Simulation summary

bare Cu(111) slab, reaction Hf(MeCp)2Me(OMe) → Hf(MeCp)2(OMe)* + Me* (Hf(MeCp)2Me(OMe) = methoxo(methyl)bis(methylcyclopentadienyl)hafnium) at a full inhibitor layer of pyridine (bound by pyridine → C5H4N* + ½ H2; 4.7 per nm²), less one molecule per cell,, 1.48 nm² supercell, gas pressure 10 Pa by transition-state theory on rev-vdW-DF2//r2SCAN+rVV10 (remark: not checked against measurements; a product has no bond to the surface, and might desorb; no saddle was found; the product can fall back, so it assumes a further step that takes 1 s; the products lie above the transition state; with estimated vibrations) => log10 of the net rate per site in s⁻¹, ignoring competing reactions (150 °C) -22.3, log10 of the net rate per site in s⁻¹, ignoring competing reactions (250 °C) -20.9, log10 of the net rate per site in s⁻¹, ignoring competing reactions (350 °C) -20.0
bare W(110), reaction MoCp2H2 → MoH(C5H5)2* + H* (MoCp2H2 = bis(cyclopentadienyl)dihydridomolybdenum) at a full inhibitor layer of (dimethylamino)trimethylsilane (bound by SiMe3(NMe2) → SiC5H14N* + ½ H2; 2.0 per nm²), 1.48 nm² cell, gas at 10 Pa by transition-state theory on rev-vdW-DF2//r2SCAN+rVV10 (remark: not checked against measurements; from a constrained structure, not a true saddle; the inhibitors move aside, over an unknown barrier; the top may be a constrained point on the way into the layer; with estimated vibrations) => log10 of the net rate per site in s⁻¹, ignoring competing reactions (150 °C) -8.7, log10 of the net rate per site in s⁻¹, ignoring competing reactions (250 °C) -7.2, log10 of the net rate per site in s⁻¹, ignoring competing reactions (350 °C) -6.2
bare Mo(110) slab, reaction MoO2Cl2 → MoO2Cl* + Cl* at a full inhibitor layer of 1-hexyne (bound by BuCCH → C6H9* + ½ H2; 5.9 per nm²), 1.54 nm² supercell, gas pressure 10 Pa by transition-state theory on r2SCAN+rVV10 (remark: not checked against measurements; from a constrained structure, not a true saddle; the inhibitors move aside, over an unknown barrier; the product can fall back, so it assumes a further step that takes 1 s; the top may be a constrained point on the way into the layer; with estimated vibrations) => log10 of the net rate per site in s⁻¹, ignoring competing reactions (250 °C) -19.0, log10 of the net rate per site in s⁻¹, ignoring competing reactions (400 °C) -15.0, log10 of the net rate per site in s⁻¹, ignoring competing reactions (550 °C) -13.3
bare Ru(0001), reaction Ru(EtCp)(dmpd) → C14H19Ru* + H* (by C-H scission; Ru(EtCp)(dmpd) = (2,4-dimethylpentadienyl)(ethylcyclopentadienyl)ruthenium) at a full inhibitor layer of acetic acid (bound by AcOH → C2H3O2* + ½ H2; 7.6 per nm²), 1.57 nm² cell, gas at 10 Pa by transition-state theory on r2SCAN+rVV10 (remark: not checked against measurements; from a constrained structure, not a true saddle; the final products' energy is unknown; the inhibitors move aside, over an unknown barrier; with estimated vibrations) => log10 of the net rate per site in s⁻¹, ignoring competing reactions (150 °C) -36.5, log10 of the net rate per site in s⁻¹, ignoring competing reactions (250 °C) -29.8, log10 of the net rate per site in s⁻¹, ignoring competing reactions (350 °C) -25.1
OH-terminated amorphous HfO2 (6.7 OH nm⁻²), reaction Ru(chd)(CO)3 → Ru(chd)(CO)2* + CO (Ru(chd)(CO)3 = tricarbonyl(1,3-cyclohexadiene)ruthenium), 1.19 nm² supercell, gas pressure 10 Pa by transition-state theory on r2SCAN+rVV10 (remark: this method missed its lab check on sticking probabilities; one patch of a glass that a learned potential made) => log10 of the net rate per site in s⁻¹, ignoring competing reactions (150 °C) -6.6, log10 of the net rate per site in s⁻¹, ignoring competing reactions (250 °C) -5.6, log10 of the net rate per site in s⁻¹, ignoring competing reactions (350 °C) -4.9, log10 of the net rate per site in s⁻¹, ignoring competing reactions (450 °C) -4.3
OH-terminated amorphous SiO2 (4.1 OH nm⁻²), reaction O-H* + RuO4 → O-RuO3(OH)* at a full inhibitor layer of benzotriazole (bound by benzotriazole + OH* → C6H4N3* + H2O; 2.1 per nm²), 1.45 nm² supercell, gas pressure 10 Pa by transition-state theory on optB88-vdW//r2SCAN+rVV10 (remark: not checked against measurements; one patch of a glass that a learned potential made; the product can fall back, so it assumes a further step that takes 1 s; the slab has a lower form; with estimated vibrations) => log10 of the net rate per site in s⁻¹, ignoring competing reactions (150 °C) -20.1, log10 of the net rate per site in s⁻¹, ignoring competing reactions (250 °C) -18.6, log10 of the net rate per site in s⁻¹, ignoring competing reactions (350 °C) -17.5
β-Si3N4(0001) with 6.0 OH and 6.0 NH per nm², reaction N-H* + Hf(NMe2)4 → N-Hf(NMe2)3* + HNMe2 (Hf(NMe2)4 = tetrakis(dimethylamido)hafnium) at a full inhibitor layer of (dimethylamino)trimethylsilane (bound by SiMe3(NMe2) + H* → SiC3H9* + C2H7N; 2.0 per nm²), less one molecule per cell,, 1.50 nm² cell, gas at 10 Pa by transition-state theory on r2SCAN+rVV10 (remark: not checked against measurements; an unconfirmed saddle; other bonds change too; the slab has a lower form; with estimated vibrations) => log10 of the net rate per site in s⁻¹, ignoring competing reactions (150 °C) -3.6, log10 of the net rate per site in s⁻¹, ignoring competing reactions (250 °C) -3.2, log10 of the net rate per site in s⁻¹, ignoring competing reactions (350 °C) -3.2
OH-terminated amorphous Al2O3 (7.2 OH nm⁻²), reaction O-H* + MoCl5 → O-MoCl4* + HCl at a full inhibitor layer of phenol (bound by phenol + OH* → C6H5O* + H2O; 3.6 per nm²), less one molecule per cell,, 1.11 nm² supercell, gas pressure 10 Pa by transition-state theory on r2SCAN+rVV10 (remark: not checked against measurements; one patch of a glass that a learned potential made; the slab has a lower form; with estimated vibrations) => log10 of the net rate per site in s⁻¹, ignoring competing reactions (250 °C) 2.0, log10 of the net rate per site in s⁻¹, ignoring competing reactions (400 °C) 1.4, log10 of the net rate per site in s⁻¹, ignoring competing reactions (550 °C) 1.1
TiN(100) (clean surface), reaction HexSH → SH* + C6H13* (HexSH = hexanethiol), 1.16 nm² supercell, gas pressure 10 Pa by transition-state theory on rev-vdW-DF2//r2SCAN+rVV10 (remark: this method missed its lab check on sticking probabilities; crowded by its periodic images; the product can fall back, so it assumes a further step that takes 1 s; with estimated vibrations) => log10 of the net rate per site in s⁻¹, ignoring competing reactions (150 °C) -1.2, log10 of the net rate per site in s⁻¹, ignoring competing reactions (250 °C) -1.4, log10 of the net rate per site in s⁻¹, ignoring competing reactions (350 °C) -3.0, log10 of the net rate per site in s⁻¹, ignoring competing reactions (450 °C) -4.6
clean (100) surface of Si0.5Ge0.5 with p(2×2) ordering of buckled dimers, reaction SiH3Me → SiH2Me* + H* (SiH3Me = methylsilane), 1.22 nm² supercell, gas pressure 10 Pa by transition-state theory on optB88-vdW//r2SCAN+rVV10 (remark: r2SCAN+rVV10 missed its lab check on sticking probabilities; a lower path may exist; one random arrangement of the alloy; the product can fall back, so it assumes a further step that takes 1 s) => log10 of the net rate per site in s⁻¹, ignoring competing reactions (150 °C) 1.5, log10 of the net rate per site in s⁻¹, ignoring competing reactions (250 °C) 1.5, log10 of the net rate per site in s⁻¹, ignoring competing reactions (350 °C) 1.2, log10 of the net rate per site in s⁻¹, ignoring competing reactions (450 °C) -0.3
hydroxylated m-ZrO2(-111), bridging OH coverage 4.5 nm⁻², reaction O-H* + Ru(tmm)(CO)3 → O-Ru(CO)3(tmm·H)* (Ru(tmm)(CO)3 = tricarbonyl(trimethylenemethane)ruthenium) at a full inhibitor layer of butanethiol (bound by BuSH + OH* → C4H9S* + H2O; 3.0 per nm²), less one molecule per cell,, 1.33 nm² supercell, gas pressure 10 Pa by transition-state theory on optB88-vdW//r2SCAN+rVV10 (remark: not checked against measurements; an unconfirmed saddle; other bonds change too; the product can fall back, so it assumes a further step that takes 1 s; with estimated vibrations) => log10 of the net rate per site in s⁻¹, ignoring competing reactions (150 °C) -8.8, log10 of the net rate per site in s⁻¹, ignoring competing reactions (250 °C) -9.7, log10 of the net rate per site in s⁻¹, ignoring competing reactions (350 °C) -10.3